Calculated properties

* AlCu7 (Fm-3m, No. 225), paired Al-on-Cu and Cu-on-Al antisites, charge: 0: DFT-r2SCAN formation energy of a pair of neighbouring anti-site defects 0.01 eV
* N5ScZr4 (I4/m, No. 87), neutral vacant Zr site, zirconium-rich environment: DFT-r2SCAN formation energy without structural relaxation 4.06 eV, net moment change 0.0 μ_B